Computed values

1. TiCoCu4 (F-43m), on the lattice of ZrCoCu4: r²SCAN (remark: doubtful) density of electronic states g(E) within roughly 0.2 eV on either side of the Fermi level 0.699 states/eV per atom, spin polarisation near the Fermi level -8.93 %, largest local magnetic moment (spin contribution) 1.942 μ_B
2. V6NO (#148): HSE06 density of electronic states g(E) within roughly 0.2 eV on either side of the Fermi level 0.510 states/eV per atom
3. RuNi2Cu5 (#12): WC density of electronic states g(E) within roughly 0.2 eV on either side of the Fermi level 0.951 states/eV per atom, spin polarisation near the Fermi level -23.89 %, largest local magnetic moment (spin contribution) 0.784 μ_B
4. FeRh4ZnIn2 (#123): PBEsol density of electronic states g(E) within roughly 0.2 eV on either side of the Fermi level 0.294 states/eV per atom, spin polarisation near the Fermi level -37.87 %, largest local magnetic moment (spin contribution) 3.217 μ_B, magnetocrystalline anisotropy energy E_MCA (positive favors an easy axis) -0.013 meV atom⁻¹, K_MCA (> 0 for an easy axis) -0.145 MJ/m³, orbital moment m_orb of the most strongly magnetic element 0.071 μ_B
5. HfTiP (#189), uniaxial [11-20] strain of -1%: PBEsol+SOC density of electronic states g(E) within roughly 0.2 eV on either side of the Fermi level 0.864 states/eV per atom
6. ErLuNi2Ga4 (#38): HSE12 density of electronic states g(E) within roughly 0.2 eV on either side of the Fermi level 0.288 states/eV per atom, spin polarisation near the Fermi level -8.37 %, largest local magnetic moment (spin contribution) 3.050 μ_B
7. CrMoB2 (Amm2): PBEsol density of electronic states g(E) within roughly 0.2 eV on either side of the Fermi level 0.583 states/eV per atom, ⟨v_F⟩ 4.112 10⁵ m/s
8. MnRh4CuGa2 (#123): PBEsol density of electronic states g(E) within roughly 0.2 eV on either side of the Fermi level 0.778 states/eV per atom, spin polarisation near the Fermi level 52.57 %, largest local magnetic moment (spin contribution) 3.297 μ_B, magnetocrystalline anisotropy energy E_MCA (positive favors an easy axis) -0.096 meV atom⁻¹, K_MCA (> 0 for an easy axis) -1.169 MJ/m³, orbital moment m_orb of the most strongly magnetic element 0.041 μ_B
9. Cd2SnCuSe4 (#44): MVS density of electronic states g(E) within roughly 0.2 eV on either side of the Fermi level 0.315 states/eV per atom
10. Ni5Ir (#123): PBEsol density of electronic states g(E) within roughly 0.2 eV on either side of the Fermi level 1.696 states/eV per atom, spin polarisation near the Fermi level -48.86 %, largest local magnetic moment (spin contribution) 0.628 μ_B
11. Ta2WS4Te2 (#156): r2SCAN-L density of electronic states g(E) within roughly 0.2 eV on either side of the Fermi level 0.752 states/eV per atom
12. BaCdBiBr (#129): optB86b-vdW density of electronic states g(E) within roughly 0.2 eV on either side of the Fermi level 0.146 states/eV per atom
13. Hf6CoGa2 (P-62m), at 12 GPa: rSCAN density of electronic states g(E) within roughly 0.2 eV on either side of the Fermi level 0.963 states/eV per atom
14. Nb4GaC2 (#166): r²SCAN density of electronic states g(E) within roughly 0.2 eV on either side of the Fermi level 0.402 states/eV per atom
15. TaCr2InB4 (#47): vdW-DF2 density of electronic states g(E) within roughly 0.2 eV on either side of the Fermi level 0.493 states/eV per atom
16. ordered Sb0.5P0.5As2Al2 (#44), at a pressure of 4 GPa: r2SCAN+rVV10 density of electronic states g(E) within roughly 0.2 eV on either side of the Fermi level 0.261 states/eV per atom